Experimentally, unstrained MgSe (zinc blende, F-43m) has a band gap of 4.05 eV (300 K). At the HSE12 level, B3 MgSe ((001) in-plane biaxial strain of -1.2%) shows a theoretical band gap of 3.96 eV.
At the hybrid DFT (HSE06) level, the Pd-Ni-Ag-In compound PdNiAgIn2 (P3m1) (P = 4 GPa) shows a theoretical band gap of 0.00 eV.
Experimentally, GaP (zincblende, F-43m) has a band gap of 2.2 eV (300 K). According to HSEsol, GaP (gallium phosphide) (Pa-3) has a theoretical band gap of 0.81 eV.
In the lab, unstrained MgSiP2 (chalcopyrite, I-42d) shows a band gap of 2.03 eV (298 K, pseudodirect, E perpendicular to c, photoconductivity). At the BLYP level, chalcopyrite MgSiP2 (I-42d) (-1% uniaxial strain parallel to [110]) shows a theoretical band gap of 1.77 eV.
At the PBEsol+DMFT level, the Rh-Pd-Zn compound Rh2PdZn3 (P4/mmm) ((100) in-plane biaxial strain of +1%) shows a theoretical band gap of 0.00 eV.
At the hybrid DFT (HSE06) level, the W-Cu-Al compound W2CuAl (Pmmm) shows a theoretical band gap of 0.00 eV.
At the DFT (r2SCAN) level, Ti3Mo2Zr3C8 (titanium molybdenum zirconium carbide) (P3m1) shows a theoretical band gap of 0.00 eV.
At the HISS level, SnSi4Ge2C3 (Cm) (remark: doubtful) shows a theoretical band gap of 0.26 eV.